When ordered KCd0.5Hg0.5Cl3 (space group P4/mmm) (under 3 GPa pressure) is calculated with DFT (PBEsol), the change in volume is -6.929 %.
We ran DFT (PBEsol) on InGa5P3As3 (space group Cm) (-0.75% biaxial strain in the (001) plane) and found that its volume is 22.0 Å³ per atom.
We ran PW91 on a free-standing 2D crystal of CdCl2 (cadmium dichloride) (both in-plane lattice constants changed by +1%) and found that its energy relative to the unstrained cell is 0.746 meV/atom and its mean in-plane stress, positive in tension is 0.381 N/m.
We ran PET-OMat-S (machine-learned potential) on O4TiV (space group I41md) and found that its volume is 10.5 Å³ per atom.